crystal, space group, case, functional, remark, result
monoclinic KHS (potassium sulfhydrate), P21/m, -, PET-OMAD-S (machine-learned potential), -, volume 22 Å³ per atom
orthorhombic NbZr3, Pmm2, keeping the HfZr3 lattice, r²SCAN, doubtful: this method may have relaxed the cell to another structure than the given one, "density of states within about 0.2 eV of the Fermi level 1.371 states/eV per atom; mean Fermi velocity 2.730 10⁵ m/s; Drude plasma energy (mean over directions) 4.006 eV; resistivity times mean free path, ρλ (mean over directions) 10.82 10⁻¹⁶ Ω m²"
Na2Cu2HfTe4, C2/m, -, BEEF-vdW, -, density of states within about 0.2 eV of the Fermi level 0.109 states/eV per atom
LiCuSc2Se4, I-42m, -, GGA-PBEsol, -, static permittivity 10
VIrSn, F-43m, -, PET-OMat-S (machine-learned potential), -, bulk modulus 147 GPa
tetragonal SrCaIr2Si2, P4mm, -, GGA-PBEsol, -, resistivity at 300 K 33 μΩ cm
tetragonal Ca2AuPd, P4/mmm, -, MACE-MPA-0 (machine-learned potential), -, lowest optical phonon at the zone centre (negative if imaginary) 32.15 cm⁻¹
tetragonal MgRu2Al3, P4/mmm, -, MACE-MPA-0 (machine-learned potential), -, elastic constant C44 73.78 GPa; Poisson's ratio (Hill average) 0.260; longitudinal speed of sound in a polycrystal 6.363 km/s; transverse speed of sound in a polycrystal 3.623 km/s; elastic Debye temperature 485.5 K
orthorhombic Hg3ZnSeTe3, Pmm2, +0.8% (001) biaxial strain, GAM, without LO-TO splitting, top optical phonon 145 cm⁻¹
cubic LaAgZn2, Fm-3m, -, rSCAN, -, energy of formation -0.3 eV per atom
Ba4P2O, Cmce, -0.5% biaxial strain in the (001) plane, GGA-PBEsol, -, "energy relative to the unstrained cell 0.281 meV/atom; mean in-plane stress, positive in tension -0.295 GPa"
orthorhombic PtAg5, Cmmm, -, GGA-PBEsol, -, bulk modulus 141 GPa
La3AlO, Pm-3m, +2.25% shear strain between [110] and [001], HSE, -, lowest optical phonon at the zone centre (negative if imaginary) 96.23 cm⁻¹
trigonal LaAl2Si2, P-3m1, -, sX-LDA, -, calculated band gap 0.0 eV
hexagonal mercury monoxide, -, -, GGA-PBEsol, -, lowest optical phonon at the zone centre (negative if imaginary) 35.61 cm⁻¹; mean electronic relative permittivity 5.979; mean lattice thermal conductivity at 300 K 1.094 W/(m K); lattice thermal conductivity across the c axis at 300 K 0.744 W/(m K); lattice thermal conductivity along the c axis at 300 K 1.793 W/(m K); mean lattice thermal conductivity at 300 K with a single isotope of each element 1.097 W/(m K)
CaCu2Sn, R-3m, on the lattice of CaPd2Sn, GGA-PBEsol, -, lowest optical phonon at the zone centre (negative if imaginary) 38.57 cm⁻¹; resistivity from phonons at 300 K (in the basal plane) 16.65 μΩ cm; resistivity from phonons at 300 K (along c) 65.51 μΩ cm; electron-phonon coupling constant λ 0.359; electrons' mean free path at 300 K 10.11 nm
rhombohedral Ru2Pt3, R-3m, +1.6% (0001) biaxial strain, GGA-PBEsol, without LO-TO splitting, top optical phonon 265 cm⁻¹
BaCaN12, Pm, -, SCAN+rVV10, doubtful: the cell and its end members may not have kept one structure, energy of mixing from BaN6 and CaN6 in the P21/m structure 20.97 meV/atom
trigonal Ge2Si, P-3m1, -, HSE, -, calculated band gap 1.0 eV
rhombohedral La2YAlO6, R-3, -, GGA-PBEsol, -, energy of formation -3.4 eV per atom
hexagonal CrAl5, P6322, keeping the MoAl5 lattice, GGA-PBEsol, -, density of states within about 0.4 eV of the Fermi level 0.331 states/eV per atom
In5As3SO2, Pmm2, -1.6% uniaxial strain along [100], r²SCAN, -, lattice constant a 3.903 Å; lattice constant b 12.53 Å; lattice constant c 5.873 Å; density 4.988 g/cm³; mean distance to the nearest neighbour 2.317 Å; shortest distance from As to its first shell of neighbours 2.569 Å
rhombohedral ScZnAsO, R-3m, -, HSE, -, calculated band gap 1.0 eV
Tl2HSBr, P21/m, +1% uniaxial strain along [100], r²SCAN, -, longest distance from Tl to its first shell of neighbours 3.706 Å
hexagonal Ta3TiV2N6, P-6, -, DFT-LDA, -, energy of formation -1.6 eV per atom
orthorhombic La2PtGe, Amm2, -, GGA-PBEsol, -, bulk modulus 77 GPa
orthorhombic B4PAsSb2, Pmm2, 3 GPa, r²SCAN, -, volume 15 Å³ per atom
orthorhombic TaHf2MoCo2, Fmm2, -, GGA-PBEsol, without LO-TO splitting, top optical phonon 283 cm⁻¹
GaAl2NP2, Imm2, at 4.5 GPa, PBEsol+D3(BJ), -, volume 16 Å³ per atom
YCuSnSe2S, Cc, -, r²SCAN, -, mean electron mass 0.55 electron masses
Rb3RhH6, Fm-3m, -0.8% uniaxial strain along [110], PBEsol+DMFT, -, largest lasting moment of a d shell in the paramagnet 0.000 μB; largest instantaneous moment of a d shell 1.055 μB
cubic Ra2YMoO6, Fm-3m, -0.75% (001) biaxial strain, r²SCAN+rVV10, -, "density of states within about 0.2 eV of the Fermi level 0.375 states/eV per atom; energy relative to the unstrained cell 1.753 meV/atom; mean in-plane stress, positive in tension -2.550 GPa"